Computed values

| Compound | Space group | Method | ΔH$_{f}$ [eV per atom] |
|---|---|---|---|
| GeSiTe$_{3}$ | P$\bar{3}$1m, trigonal | r2SCAN+rVV10 | -0.06 |
| Mg$_{2}$SnSiN$_{4}$ | Pmn2$_{1}$, orthorhombic | DFT (r2SCAN) | -0.90 |